DFT results

| formula | space group | method | absorption of a small sphere in water (400 to 700 nm) [μm²/μm³] | absorption of a small sphere in water (700 to 1350 nm) [μm²/μm³] |
|---|---|---|---|---|
| orthorhombic vanadium boride (VB) | Pnma | DFT (r2SCAN) | 12 | 4.5 |
| orthorhombic Mn-Fe compound Mn5Fe3 | Cmmm | DFT (r2SCAN) | 11 | 3.0 |
| tetragonal barium ruthenium germanide (BaRu2Ge2) | I4/mmm | DFT (r2SCAN) | 15 | 8.3 |
| orthorhombic Sr-Pt-Ag-Al compound Sr2PtAgAl4 | Amm2 | DFT (r2SCAN) | 23 | 7.0 |
| orthorhombic strontium bismuth antimonide (Sr2BiSb2) | Immm | r2SCAN+rVV10 | 11 | 3.9 |
| hexagonal Sc-Ni-Rh-In compound Sc3NiRh2In3 | P-62m | DFT (r2SCAN) | 15 | 6.7 |
| monoclinic Au2SbF8 | C2/m | r2SCAN+rVV10 | 9.5 | 17 |
| rhombohedral lithium vanadium oxide (LiV2O4) | R-3m | r2SCAN+U | 2.2 | 14 |
| MgZr12Al3 | P4/mmm | DFT (r2SCAN) | 14 | 4.2 |
| Li3CdGa | P21/m | DFT (r2SCAN) | 19 | 7.8 |
| TiNi3Al2 | P4/mmm | DFT (r2SCAN) | 17 | 8.6 |
| TaNb2Au | Cmmm | DFT (r2SCAN) | 14 | 3.4 |